LaCO in C2/m, (010) surface, 7.9 Å film by HSE06+D3(BJ) => theoretical band gap 4.23 eV
CoPt$_5$ in P-62m, no. 189 by MS-B86bl => theoretical band gap 0.00 eV
Pb5SnS6 in P2/m, (110) surface, 10.8 Å film by LDA => theoretical band gap 0.49 eV
NiPdSrZn in R3m, no. 160, (11-20)-oriented surface, t$_{film}$ = 6.4 Å by N12 => theoretical band gap 0.00 eV
Ba$_2$BiO$_6$Sc in R-3, no. 148 by LDA => theoretical band gap 1.91 eV
Cu$_5$Mo in P4/mmm, no. 123, (110)-oriented surface, t$_{film}$ = 9.0 Å by rMS-RPBEl => theoretical band gap 0.00 eV
Cu$_2$Pt$_3$ in P4/m, no. 83 by HSE06 => theoretical band gap 0.00 eV
Hf$_3$NiRh$_4$ in P4/mmm, no. 123 by r²SCAN => theoretical band gap 0.00 eV